Calculated properties

a learned potential, on slabs that it relaxed and DFT didn't predicts that NaScGe2O6 (space group C2/c) has an area-weighted surface energy of the Wulff shape (MLIP-relaxed slabs, no DFT relaxation) of 1.09 J/m2, a surface area share of the dominant form in the equilibrium morphology (slabs relaxed by ML potential, not DFT) of 52 %, a flatness of the equilibrium crystal shape from slabs relaxed with a machine-learning potential rather than DFT of 1.08, a Wulff shape elongation (MLIP-relaxed slabs, no DFT relaxation) of 1.21 and a Wulff shape sphericity (MLIP-relaxed slabs, no DFT relaxation) of 0.87.
RPBE predicts that the InGe6Te8(0001) surface (space group R-3) has an Ead of H using RPBE of 0.14 eV, a RPBE-calculated adsorption energy E_ads for OH of 0.38 eV and a RPBE-calculated ΔE_ads(H) − ΔE_ads(OH) of -0.24 eV.
optB86b-vdW predicts that NbHTe2 (space group R3m) has a total magnetic moment per atom of 0.0 μB per atom.
G0W0 with spin-orbit coupling predicts that Lu2PdO4 (space group Cmce) has a calculated E_gap of 1.9 eV.
an estimate of Ce³⁺'s light (r2SCAN+U ΔSCF and a learned potential's force constants) predicts that LiSr2O2Cl (space group R-3m) has an estimated Ce³⁺ Stokes shift of 1.46 eV and an estimated PL linewidth of each Ce(III) doublet component at room temperature of 490 meV.
r2SCAN meta-GGA gives Sr7HfN6 (space group Pbcn) a crystal density of 5.17 g/cm3, a formation energy with respect to competing phases of 25 meV atom⁻¹ and an atomization energy per atom of 4.37 eV atom⁻¹.
r2SCAN meta-GGA predicts that the (110) surface of Ta2NbB2 (space group P4/mbm) has a surface formation energy of 3.5 J/m2.
r2SCAN+rVV10 gives the antiperovskite Yb3SnO(111) surface a surface formation energy of 1.4 J/m2.
r2SCAN+U predicts that KV3O7 (space group C2/m) has a calculated E_gap of 1.0 eV.
G0W0 from r2SCAN (with r2SCAN's spin-orbit coupling added) gives NaIn3As2Se2 (space group P-4m2) a calculated smallest direct gap from G0W0 with spin-orbit coupling of 1.20 eV and a calculated energy difference between the lowest direct and fundamental quasiparticle gaps (G₀W₀ including spin–orbit coupling) of 0.00 eV.
r2SCAN meta-GGA gives Ba2Mg(BO3)2 (space group R-3m) a total magnetic moment per atom of 0.0 μB per atom.
r2SCAN+rVV10 predicts that rutile germanium dioxide (face: (1 0 1), rich: Ge) has a minimum surface energy among (101) terminations at the Ge-rich end of the chemical potential range of 0.64 J/m2.